Calculated properties

| compound | symmetry | theory | remark | alloy formation enthalpy from the Cm parent compounds SnGe and SnSi [meV atom⁻¹] |
|---|---|---|---|---|
| Sn5SiGe4 | Cm, no. 8 | HSEsol | doubtful: it includes the strain energy of another functional's geometry | 2.960 |